LiAlS$_{2}$ [R3m, rhombohedral] was studied in PBEsol, where its static dielectric constant equals 10.5.

Within PBEsol, RuAgF$_{6}$ [R$\bar{3}$, rhombohedral] (remark: doubtful) is found to have a mean electron effective mass of 1.42 electron masses.